At the DFT (PBE) level, BeCuP (No. 129) shows a density of states within about 0.2 eV of the Fermi energy of 0.160 states/eV per atom. At the GFN1-xTB (tight binding) level, fluorite-type CoSi$_{2}$ (No. 225) (under uniaxial strain of -1% in the [111] direction) shows a frequency of the lowest Γ-point optical mode (negative values denote imaginary frequencies) of 310.6 cm-1.